{"formula": "Ag diffusion along the fcc-Cu (001) Σ5 twist grain boundary", "xc": "r²SCAN", "remark": "this method missed its lab check", "Ag_Cu–V_Cu pair migration barrier along [310] [eV]": 0.48, "Ag_Cu–V_Cu pair migration barrier along [-130] [eV]": 0.60, "energy barrier for Ag interstitial or interstitialcy migration along [310] [eV]": 0.84, "energy barrier for Ag interstitial or interstitialcy migration along [-130] [eV]": 0.81}